- BiOI (No. 62): r²SCAN+D3(BJ) density 7.609 g/cm3, mean nearest-neighbor separation 2.508 Å, unit cell dimension a 7.585 Å, unit cell dimension b 4.031 Å, lattice parameter c 10.04 Å, avg. NN distance at the O site (3 neighbors) 2.231 Å; vs lab value: BiOI (phase not stated): density = 7.922 g/cm³ (tetragonal crystals)
- Pt₃NiCu₈ (No. 47), uniaxial [100] strain of +1.5%: PBEsol volume 12.4 Å³ per atom
- WC-type MoP, -2.4% [0001] uniaxial strain, lateral dimensions fixed: LDA mean nearest-neighbor separation 2.406 Å, shortest P–X distance (X in the first shell) 2.406 Å, distance from phosphorus to the furthest atom in its first coordination sphere 2.406 Å
- In₃GaSe₂S₂ (No. 156), ε_biax = +3% in the (0001) plane, all other strains zero: PBE+D3(BJ) mean nearest-neighbor separation 2.585 Å, shortest Se–X distance (X in the first shell) 2.555 Å, distance from selenium to the furthest atom in its first coordination sphere 2.658 Å
- FeRhNi2 (Pmm2): optB86b-vdW (remark: doubtful: it includes the strain energy of another functional's geometry) ΔH_f -0.04 eV atom⁻¹
- Y₆ScInN₈ (No. 12): PBEsol unit cell dimension a 22.05 Å, unit cell dimension b 3.391 Å, lattice parameter c 5.884 Å, density 6.103 g/cm3, mean nearest-neighbor separation 2.367 Å, conventional unit cell angle β 95.39 °
- Al₂TeO₆ (No. 136): PBE unit cell dimension a 4.510 Å, lattice parameter c 8.831 Å, density 5.131 g/cm3, mean nearest-neighbor separation 1.917 Å
- B₂NP (No. 187): vdW-DF2 G_Hill 34.42 GPa, Young's modulus (Voigt–Reuss–Hill average) 90.36 GPa, c11 369.4 GPa, c12 209.7 GPa, c13 -6.95 GPa
- In₂SiF₆ (No. 225): LDA volume 14.8 Å³ per atom
- SrCuNiAs₂ (No. 119): PBE volume 18.8 Å³ per atom
- HfVTi2O8 (Cmm2), -0.5% biaxial strain in the (100) plane: LAK calculated band gap 0.52 eV
- Zn2SeTe (P3m1): PET-MAD-S 1.6 (machine-learned potential) bulk elastic modulus 53 GPa
- La₅AlO₉ (No. 146): SevenNet-l3i5+D3(BJ) (machine-learned potential) c44 22.72 GPa, Voigt-Reuss-Hill Poisson ratio ν_VRH 0.413, polycrystalline P-wave velocity 4.540 km s⁻¹, isotropic aggregate V_S 1.746 km s⁻¹, Debye temperature Θ_D from the average sound velocity 235.6 K
- LiBeP (No. 129): HSE06@PBE calculated E_g^dir 2.291 eV
- FeCoTe2 (Imm2): PBEsol density of states within about 0.2 eV of the Fermi energy 0.894 states/eV per atom, spin polarization around the Fermi energy -8.05 %, largest on-site spin moment 1.616 μ_B
- RuFeS₄ (No. 10): r²SCAN lowest zone-center optical phonon frequency (negative if imaginary) 184.2 cm-1